First-principles data

| compound | space group | case | theory | remark | result |
|---|---|---|---|---|---|
| (010) FePdNi surface | Imm2 | 7.0 Å film | DFT (PBEsol) | - | vacuum work function 4.65 eV |
| CaMg2Bi2 | P-3m1 | neutral bismuth vacancy defect, 30-atom cell | PBE+D3(BJ) | - | calculated largest spacing between adjacent energy levels near the Fermi level 0.674 eV; calculated energy separation between the highest filled and lowest empty states 0.000 eV |
| InAl2Sb3 | P3m1 | (11-20) surface, 8.8 Å film | PW91 | doubtful: it includes the strain energy of another functional's geometry | surface energy σ 0.46 J/m² |
| YNbO4 | P21 | (001) surface, 5.3 Å film | DFT (PBE) | doubtful: it includes the strain energy of another functional's geometry | surface energy σ 1.69 J/m² |
| Sn7Ge3Si2 | P3m1 | gallium substituting for tin (site 5 of 7), 14.3% Ga | DFT (PBE) | - | calculated energy separation between the highest filled and lowest empty states 0.000 eV |
| ordered Sn0.2Si0.8C | R3m | neutral silicon vacancy defect (site 2 of 4), 40-atom cell | DFT (PBEsol) | - | average outward breathing displacement of the defect's nearest neighbours 0.258 Å; max. displacement of host atoms 0.303 Å |
| (110) ordered LiCl0.5Br0.5 surface | P4/mmm | 16.0 Å film | DFT (PBEsol) | doubtful: it includes the strain energy of another functional's geometry | surface energy σ 0.22 J/m² |
| SnGe2SeTe2 | P3m1 | neutral native tellurium interstitial, 24-atom cell | DFT (PBEsol) | - | max. displacement of host atoms 2.057 Å |
| ordered Sn0.75Ge0.25O2 | Cmmm | neutral tin vacancy defect (site 2 of 2), 24-atom cell, from the pure elements | DFT (PBEsol) | - | defect formation enthalpy ΔHf 11.71 eV |
| Ti3CN2 | C2/m | - | DFT (r2SCAN) | - | shortest interatomic distance 2.103 Å |
| CdPtF6 | R-3 | bismuth substituting for platinum, 1 in 4 | DFT (PBE) | - | unit cell dimension a 5.382 Å; cell length c 14.94 Å; ⟨dNN⟩ (dopant site, 6-fold coordination) 2.165 Å; atomic volume change ΔΩ/Ω0 4.910 % |
| WMoSi4 | Cmme | - | DFT (PBE) | - | volume per atom 13.7 Å³/atom |